Calculated properties

With r2SCAN+rVV10, we obtain for the band of the bend of OH bonded to Ru and Si (one mode per cell) at the reacting site before the step O-Ru(EtCp)* + N2H4 → O-Ru(NHNH2)* + EtCpH (earlier: Ru(EtCp)(dmpd) binds at O-H and loses dmpd as Hdmpd; dmpd = 2,4-dimethylpentadienyl) on (101)-oriented alpha-cristobalite SiO₂ with 4.9 Q3 Si-OH surface sites per nm² (lateral cell size 1.6 nm²) (remark: such values missed their lab check in r2SCAN+rVV10) a wave number (harmonic) of 969 1/cm.